Calculated properties

## monoclinic CuY6Se3S2(010) surface (C2/m), t_film = 11.9 Å
DFT (r2SCAN) results
average DOS within approximately ±0.2 eV of the Fermi level: 0.287 states/eV per atom